## an O vacancy with Mg in place of Hf beside it near the interface of amorphous HfO2 on amorphous In2O3, 0.6 Å into the amorphous In2O3 from interface 1
HSE06 hybrid DFT results
remark: one site in one model; this method missed its lab check
isotropic 115In hyperfine splitting constant of the atom bearing the most spin density, in the -1 charge state: 3421.8 MHz